First-principles data

trigonal WMoSeTe₃ (#156) / GGA-PBE / computed largest spacing between adjacent energy levels near the Fermi level 0.639 eV / computed gap between the highest occupied and lowest unoccupied levels 0.639 eV
L12 AuCu₃, (111)-oriented surface, 6.5 Å thick film / MS2 (remark: doubtful: it includes the strain energy of another functional's geometry) / E_surf 1.50 J m-2
orthorhombic CrCS (#31) / MACE-MPA-0 (machine-learned potential) (remark: doubtful: it relaxed to a cell whose proportions differ from the given one's by over 8%) / V/N 12.0 Å^3/atom
monoclinic IrCu₅ (#12), (100)-oriented surface, 6.3 Å thick film / GGA-PBEsol / average nearest-neighbor distance 2.530 Å / film thickness (nucleus to nucleus) 4.210 Å / shortest interatomic distance d_min 2.516 Å
trigonal Rb₂BiSbAl₂O₇ (#156) / SevenNet-0 (machine-learned potential) / shear sound speed (polycrystalline) 1.909 km/s / Debye temperature ΘD from the average sound velocity 237.5 K
Mg4SeTe3 (P3m1), (11-20) surface, 11.3 Å film / GGA-PBEsol / computed VBM–CBM gap 2.41 eV
trigonal Sr₂H₃I (#164), neutral hydrogen-site vacancy (12-fold site), 24-atom simulation cell, with respect to the elemental phases / PBE+D4 / formation energy E_f 1.25 eV
cubic perovskite CsCdF3 (Pm-3m) / revPBE+D3 / V/N 19.5 Å^3/atom
hexagonal Ta₂ZrN₃ (#189), (10-10)-oriented surface, 9.2 Å thick film / GGA-PBE / E_surf 2.78 J m-2
tetragonal FeO (#131) / GGA-PBE (remark: not the ground state) / magnetic moment per atom 1.05 μ_B/atom
wurtzite AlN (P63mc), (10-10) surface, 13.5 Å film / GGA-PBEsol / ionization potential 5.73 eV [observed: AlN (P63mc): ionisation energy = 9.5 eV (air-exposed epitaxial film, unchanged after sputter and anneal, synchrotron ARUPS)]
orthorhombic ZrTiSi₄ (#22), (110)-oriented surface, 8.6 Å thick film / GGA-PBEsol / electron work function 4.10 eV
rhombohedral LiCl (#166), +1% biaxial strain in the (111) plane / WC / computed largest spacing between adjacent energy levels near the Fermi level 6.379 eV / computed gap between the highest occupied and lowest unoccupied levels 6.379 eV [observed: unstrained LiCl (rock salt, Fm-3m): band gap = 9.4 eV (mostly low-temperature values)]
monoclinic In₃GaSb₄ (#8) / vdW-DF-cx / computed VBM–CBM gap 0.00 eV
orthorhombic OsB2 (Pmmn), C substituting for B, 6.25% C / GGA-PBEsol / DOS within ~0.4 eV of EF 0.255 states/eV per atom
rhombohedral CdAl (#166), (10-10)-oriented surface, 4.3 Å thick film / GGA-PBEsol / E_surf 0.76 J m-2
Fe3Co2 (R-3m), (0001) surface, 4.1 Å film / DFT-LDA / maximum site-projected spin moment 2.553 Bohr magnetons
orthorhombic SnGeO₄ (#31), (100)-oriented surface, 4.6 Å thick film / GGA-PBE / average nearest-neighbor distance 1.823 Å / film thickness (nucleus to nucleus) 4.993 Å / shortest interatomic distance d_min 1.656 Å
CdHgSe2 (P3m1), (11-20) surface, 6.6 Å film / r2SCAN+D4 (remark: doubtful: it includes the strain energy of another functional's geometry) / E_surf 0.33 J m-2
trigonal Zn₂SeTe (#156), (11-20)-oriented surface, 10.3 Å thick film / GGA-PBEsol / E_surf 0.27 J m-2
Mg₂Zn, slab cut parallel to the (001) plane, film thickness ca. 10 Å, {0001} surface in the underlying hexagonal setting, Ag substitution at the outermost Mg positions / DFT-LDA / electron work function 4.68 eV
Ga3PAsSb (P3m1), Se substituting for Sb, 1 in 4 / GGA-PBE / unit cell dimension a 4.116 Å / unit cell dimension c 10.08 Å / mean dopant–neighbour distance over the 4 closest atoms 2.605 Å / ΔV/V (per-atom volumes) -0.614 %
monoclinic FeCo₃ (#15), (001)-oriented surface, 6.1 Å thick film / GGA-PBEsol / electron work function 5.16 eV
CuAl2 (Cmmm) / GGA-PBEsol / unit cell dimension a 3.879 Å / length of lattice vector b 11.65 Å / unit cell dimension c 3.791 Å / density ρ 4.558 g/cm3 / average nearest-neighbor distance 2.683 Å / shortest interatomic distance d_min 2.666 Å [observed: CuAl2 (θ, I4/mcm): density = 4.27 g/cm³]